| crystal | symmetry | method | result |
|---|---|---|---|
| La$_{2}$AuZn$_{3}$ | Pmm2, orthorhombic | r²SCAN | spectral width of the hyperbolic regime 0.00 eV; average interband ε₂ between 800 and 2500 nm 43 |
| Ti5Pd6Al | Immm | r²SCAN | density of states at the Fermi energy 0.78 per eV per atom |
| Ti$_{5}$Ir$_{4}$Zn | P4/mmm, tetragonal | r²SCAN | minimum Ti–Ir interatomic distance 2.68 Å; minimum Ti–Zn interatomic distance 2.71 Å |
| CsYbCoS3 | Cmcm | r2SCAN+rVV10 | average QTAIM charge of Cs 0.82 e; average QTAIM charge of Yb 1.80 e; average QTAIM charge of Co 0.85 e; average QTAIM charge of S -1.16 e |
| Fr$_{2}$RbNiF$_{6}$ | I4/mmm, tetragonal | r2SCAN+U | abs(m$_{spin}$) on Ni (SOC) 0.91 μ_B; total spin mag. moment incl. SO coupling 1.00 μB per formula unit |
| La3Pd4Au2 | C2/m | r²SCAN | shear modulus μ 14.0 GPa; elastic modulus (E) 39.8 GPa; ν 0.42; ρ 9.92 g/cc; bulk modulus under hydrostatic loading 78.9 GPa; universal anisotropy index A^U 2.5 |
| stannite-type Cu2HgSnTe4 | - | r2SCAN+rVV10 | K$_{0}$ 52 GPa |
| PbCl2-type barium bromide chloride | - | HSE06 | theoretical E$_{g}$^dir 6.03 eV; theoretical band gap with SOC 5.89 eV |
| Ca$_{2}$AgZn$_{4}$Ge$_{3}$ | P$\bar{4}$m2, tetragonal | r²SCAN | Ca-site V$_{zz}$ -1.20 ×10²¹ V/m²; EFG asymmetry parameter η at the Ca site 0.79; magnitude of C$_{Q}$(Ca) 1.18 MHz; highest NQR transition frequency for Ca 0.236 MHz; Ag-site V$_{zz}$ -3.97 ×10²¹ V/m²; EFG asymmetry parameter η at the Ag site 0.00 |
| Ti$_{3}$Pd$_{2}$Pt$_{3}$ | Immm, orthorhombic | r²SCAN | formation energy -0.86 eV per atom |
| C$_{10}$H$_{14}$B$_{2}$Cl$_{4}$N$_{2}$O$_{4}$Pt | P$\bar{1}$, triclinic | HSE06 | theoretical E$_{g}$ 3.56 eV |
| Mg$_{5}$NiAg$_{6}$ | Immm, orthorhombic | r²SCAN | imaginary part of the interband dielectric function at 3 eV 6.1; imaginary part of the interband dielectric function at 5 eV 2.9 |